Simulation summary

With binary-encounter-Bethe (BEB) theory on G0W0 levels//ωB97X-D3(BJ), we obtain for gaseous SiH2(AsH3) (name: (arsine)dihydridosilicon) (remark: not checked against measurements) a total electron ionization cross section at 70 eV of 10.5 Å², a total electron ionization cross section at 100 eV of 9.50 Å², a total electron ionization cross section at 200 eV of 6.81 Å², a total electron ionization cross section at 500 eV of 3.70 Å² and a total electron ionization cross section at 1000 eV of 2.17 Å².
Calculations on gaseous CuCl(NH3) (name: amminechlorocopper) with binary-encounter-Bethe (BEB) theory on G0W0 levels//ωB97X-D3(BJ) (remark: not checked against measurements) yield a total electron ionization cross section at 70 eV of 10.1 Å², a total electron ionization cross section at 100 eV of 10.4 Å², a total electron ionization cross section at 200 eV of 9.24 Å², a total electron ionization cross section at 500 eV of 6.14 Å² and a total electron ionization cross section at 1000 eV of 3.95 Å².
Calculations on gaseous AsH (name: arsenic monohydride) with binary-encounter-Bethe (BEB) theory on G0W0 levels//ωB97X-D3(BJ) (remark: not checked against measurements) yield a total electron ionization cross section at 70 eV of 4.69 Å², a total electron ionization cross section at 100 eV of 4.24 Å², a total electron ionization cross section at 200 eV of 3.03 Å², a total electron ionization cross section at 500 eV of 1.64 Å² and a total electron ionization cross section at 1000 eV of 0.960 Å².
Calculations on gaseous PtS2 (name: platinum disulfide) with binary-encounter-Bethe (BEB) theory on G0W0 levels//ωB97X-D3(BJ) (remark: not checked against measurements; spin-contaminated) yield a total electron ionization cross section at 70 eV of 13.8 Å², a total electron ionization cross section at 100 eV of 13.2 Å², a total electron ionization cross section at 200 eV of 10.3 Å², a total electron ionization cross section at 500 eV of 5.94 Å² and a total electron ionization cross section at 1000 eV of 3.58 Å².